First-principles data

* +2% strained Rh(111): RPBE d-band centre -1.69 eV, lowest exchange energy with the second layer 0.00 eV, dissolution potential 0.75 V
* Mg2ZnO3 (space group I4/mmm): r²SCAN density 4.75 g/cm³, energy above competing phases 32 meV/atom, cohesive energy 4.73 eV/atom
* F6RbScZn (space group F-43m): HSE theoretical band gap 8.77 eV
* Si2As2S (space group Cc): r²SCAN+rVV10 net moment 0.00 μB/atom
* B6Ti2W (space group R-3m), hydrogen at an interstitial site (H_i): r²SCAN binding energy of one added H atom -2.35 eV, volume that one added H atom takes up 2.6 Å³, change of the cell's net moment with one H atom added 0.00 μB
* BO3Rh (space group R-3c), start: r²SCAN: GW (G0W0@r²SCAN) theoretical band gap 2.79 eV
* LiMgPtSb (space group F-43m): r²SCAN+rVV10 volume 17.1 Å³/atom
* Cl2S2Ti (space group C2/m), (001) face: r²SCAN+rVV10 semilocal ionisation energy 6.24 eV, semilocal electron affinity 5.20 eV
* ThPt (space group Cmcm): r²SCAN+rVV10 volume 24.4 Å³/atom
* rocksalt thorium nitride: r²SCAN+rVV10 density 11.93 g/cm³, cohesive energy 7.42 eV/atom, states at Fermi level 0.503 per eV per atom; vs experiment: density = 11.9 g/cm³, cohesive energy = 1426 kJ/mol (heats of formation)
* 2H-tungsten(IV) selenide (space group P63/mmc), (0001) face: r²SCAN+rVV10 surface energy 0.19 J/m2
* B2 iron monosilicide: GGA-PBE energy of formation -0.48 eV/atom; vs experiment: FeSi (P213): formation enthalpy = -75 kJ/mol
* O2RbY (space group P63/mmc): HSE theoretical band gap 5.38 eV
* half-Heusler PtSbTi: r²SCAN+rVV10 largest atomic moment 0.85 μB, magnetisation 0.19 T, size of the spin polarisation at Fermi level 98 %, lead of parallel spins over the best other order 43 meV per magnetic atom
* GaInS3 (space group P-3m1), (0001) face: HSE06, with the vacuum from r²SCAN+rVV10 ionisation energy by HSE06 at the most stable face 5.73 eV, electron affinity by HSE06 4.06 eV
* N2NaTa (space group R-3m): HSE theoretical least direct gap 2.92 eV
* AsInO6Si (space group P312), (10-12) face: G0W0@r²SCAN, with the vacuum from r²SCAN ionisation energy by G0W0 9.67 eV, electron affinity by G0W0 4.27 eV
* Be3I2Te2 (space group I-42d): r²SCAN+rVV10 energy of formation -0.53 eV/atom
* β-trilithium vanadate: r²SCAN energy of formation -2.55 eV/atom
* LiScO2 (space group I41/amd): r²SCAN theoretical band gap 4.51 eV
* ZnTe with P impurities at 10^19.3 cm⁻³, grown at 650 °C under conditions corresponding to 1 on a scale from anion-poor (0) to anion-rich (1): VASP (PBEsol) log10 of the holes per cm³ 19.31, acceptor level 0.0447 eV, log10 of the compensating charge per cm³ 13.2, supersaturation 0.136 eV
* LaTbNi2Si4 (space group Amm2), (011) surface: the study of adsorption in HSE06+D4 (starting from PBEsol's structures) adsorption energy of N by HSE06+D4 -1.43 eV
* Al4NdTh (space group P6/mmm): r²SCAN volume 23.7 Å³/atom
* Cl4O2Tl2Zn (space group C2/m): HSE theoretical least direct gap 2.88 eV